DFT results

Calculations on MgRhP in Pnma with r2SCAN+rVV10, with independent particles yield an extinction coefficient κ of the film at a wavelength of 365 nm of 1.86 and a real part of the film's complex refractive index at 365 nm of 2.65.
With r²SCAN, we obtain for Ti3Ni4Al2 in P-3m1 a D_calc of 6.16 g cm⁻³, an energy relative to competing phases of 26 meV atom⁻¹, an atomization energy per atom of 4.98 eV per atom and a density of states at the Fermi energy of 0.80 per eV per atom.
With r2SCAN+U, we obtain for CaFe3Ti4O12 in Im-3 (remark: the magnetic order is undecided) a magnetization M of 0.6 μB/atom.
Calculations on Mn5V4O12 in C2/c, no. 15 with r2SCAN+U, with HSE06's ε∞ yield a low-frequency dielectric constant of 12.
With r2SCAN with the coupling to phonons, we obtain for Sc4RuAl3 in P4/mmm a Sommerfeld coefficient γ (r2SCAN, SOC-corrected where applicable) of 7.77 mJ/(mol K²).
Calculations on ordered Cd0.8Zn0.2Se in I-4, no. 82 with HSE06 yield a calculated smallest direct band-gap energy E_g,dir of 1.66 eV.
Calculations on Zn4TlP3 (0001) in R-3m, no. 166 with r2SCAN+rVV10 yield an ionization energy of 3.6 eV.
With r²SCAN, we obtain for Ba4Nb2O9 in P-6, no. 174 a volume per atom of 17 Å3/atom.